Within LDA, a (111) film of LiZn (about 11 Å thick, with Cu for the outermost Li) is found to have a density of states within about 0.2 eV of the Fermi energy of 0.377 states/eV per atom.

Within GGA-PBEsol, a neutral carbon vacancy defect in cubic dititanium carbide (24-atom cell, C-rich) is found to have an energy of formation of 3.13 eV.

Within r2SCAN+D3(BJ), a 2D slab of cadmium(II) chloride (space group R-3m, rhombohedral) (1 layer) is found to have a mean nearest-neighbor separation of 2.645 angstrom, a z_max − z_min of the atomic positions of 2.906 angstrom and a lattice constant a of 3.828 angstrom.

the (010) AsB₂N surface (space group C2/m, monoclinic) (4.0 Å film) was studied in GGA-PBEsol, where its density of states within about 0.2 eV of the Fermi energy equals 0.197 states/eV per atom.

A 2D slab of germanium carbide (space group P6₃/mmc, hexagonal) (1 layer) was studied in LDA, where its conduction band minimum below the vacuum level equals 2.65 eV.

Within GGA-PBEsol, MnFe2Co3P3 (space group Amm2) is found to have a net magnetic moment μ of 0.79 μB per atom.

Within PW91, C substituting for N (next to 2 Hf and 4 Zr) in HfZr4N5 (space group I4/m) (1 in 20) (remark: doubtful: it includes the strain energy of another functional's geometry) is found to have a substitutional energy of 1.64 eV.

CdHgTe₃Zn (space group Imm2, orthorhombic) was studied in PET-MAD-S 1.6 (machine-learned potential), where its atomic volume equals 32.9 Å^3/atom.

the (010) Al₃AsP₂ surface (space group Imm2, orthorhombic) (17.6 Å film) was studied in GGA-PBEsol, where its conduction band minimum below the vacuum level equals 4.62 eV.

Within rev-vdW-DF2, sulfur-site antimony (site 2 of 3) in PtSSe (space group P3m1, trigonal) (16.7% Sb) is found to have a density of states within about 0.4 eV of the Fermi energy of 0.274 states/eV per atom.

The (11-20) surface of Ga3PAsSb (space group P3m1) (8.2 Å film) was studied in GGA-PBEsol, where its calculated E_gap equals 0.99 eV.

Tungsten-site bismuth (site 1 of 7) in N₈TaW₇ (space group Pm, monoclinic) (1 in 14) was studied in r²SCAN, where its substitutional energy equals -0.39 eV.

B₂CoFe₂Ni (space group Cm, monoclinic) was studied in SCAN, where its density of states within about 0.4 eV of the Fermi energy equals 0.512 states/eV per atom, its spin polarization near the Fermi level equals -54.67 % and its largest atomic spin magnetic moment equals 2.561 μB.

AsB₂Sb (space group P-4m2, tetragonal) was studied in AM05, where its atomic volume equals 15.7 Å^3/atom.

Sn2PbGeSi4O16 (space group Cm) was studied in MACE-MPA-0 (machine-learned potential), where its atomic volume equals 10.1 Å^3/atom.

ε-AuSn₂ was studied in GGA-PBE (remark: doubtful: it includes the strain energy of another functional's geometry), where its ΔEf equals -0.10 eV/atom. As measured, it has a formation enthalpy of -10.14 kcal/mol (298.15 K).

the (100) ThCr2Si2-type Ir₂Si₂Y surface (10.0 Å film) was studied in GGA-PBE, where its workfunction equals 4.38 eV.

Within GGA-PBE, zirconium-site yttrium (site 2 of 2) in zirconium dioxide (space group C2/m, monoclinic) (8.33% Y) is found to have a net μ_spin per cell of 1.003 μB and a largest atomic spin magnetic moment of 0.396 μB.

GeSi₃ (space group Amm2, orthorhombic) (under +0.75% of biaxial strain in the (11-20) plane) was studied in SCAN, where its calculated max. energy gap near EF equals 0.507 eV and its calculated HOMO-LUMO gap equals 0.507 eV.

Within PBEsol+D3, a neutral selenium-on-bismuth antisite (next to 1 S and 5 Se) in Ag₄Bi₄SSe₇ (space group R3m, rhombohedral) (32-atom cell, from the pure elements) (remark: doubtful: it includes the strain energy of another functional's geometry) is found to have an energy of formation of 1.63 eV.

A neutral phosphorus vacancy defect (next to 3 Al and 1 Ga) in AlGaInP₃ (space group P3m1, trigonal) (36-atom cell) was studied in GGA-PBE, where its calculated max. energy gap near EF equals 0.489 eV and its calculated HOMO-LUMO gap equals 0.000 eV.

Within GGA-PBEsol, oxygen-site nitrogen (next to 3 Mg and 3 Zn) in Mg₂O₃Zn (space group P-3m1, trigonal) (under +3% of biaxial strain in the (0001) plane ({111} on the underlying cubic axes), 1 in 12) is found to have a net μ_spin per cell of 1 μB.

Within r²SCAN, CoNbTe₂ (space group P2₁/c, monoclinic) (remark: doubtful: it includes the strain energy of another functional's geometry) is found to have a ΔEf of -0.34 eV/atom.

Within GGA-PBE, the (10-10) indium(III) nitride surface (6.2 Å film) is found to have a conduction band minimum below the vacuum level of 4.56 eV. Experimentally, InN (P63mc) has an electron affinity of 5.8 eV.

the (11-20) AlGaPSb surface (space group R3m, rhombohedral) (4.1 Å film) was studied in GGA-PBEsol, where its conduction band minimum below the vacuum level equals 3.77 eV.

Within GGA-PBEsol, the (11-20) surface of NiAs-type CrTe (space group P63/mmc) (4.0 Å film) is found to have a workfunction of 4.23 eV.

Within PBEsol+D3(BJ), a neutral cadmium-on-magnesium antisite in CdMgO₃Zn (space group P3m1, trigonal) (24-atom cell, from the pure elements) (remark: doubtful: it includes the strain energy of another functional's geometry) is found to have an energy of formation of 3.51 eV.

the (11-20) Bi₂MgO₆Ti surface (space group R-3, rhombohedral) (11.3 Å film) was studied in GGA-PBEsol, where its E_vac − E_VBM equals 5.72 eV.

Within r2SCANh, LaScBiAlO6 (space group R3) (remark: doubtful: it includes the strain energy of another functional's geometry) is found to have an excess enthalpy over a mechanical mixture of R3 Sc₂BiAlO₆ and R3 La₂BiAlO₆ of 51.04 meV/atom.

Within GGA-PBE, the (11-20) trigonal yttrium oxysulphide surface (5.7 Å film) is found to have a surface formation energy of 1.19 J m⁻².

Within r²SCAN, the (010) NbP₂Ta surface (space group Pmm2, orthorhombic) (11.6 Å film) is found to have a mean nearest-neighbor separation of 2.477 angstrom, a film thickness t from the outermost nuclear positions of 10.07 angstrom and a closest atom–atom distance of 2.374 angstrom.

Within PET-MAD-S 1.6 (machine-learned potential), Ag₃AsCa₃P₂ (space group P-6, hexagonal) is found to have a transverse acoustic velocity vT in polycrystalline form of 2.792 km s⁻¹ and a Debye temperature ΘD from the average sound velocity of 337.5 K.